ScHfAg (Pnma), (100) surface, 9.5 Å film by DFT (r2SCAN) -> mean distance to the closest neighbouring atom 2.949 Å, z_max − z_min of the slab's atomic positions 7.961 Å, minimum atomic pair distance r_min 2.886 Å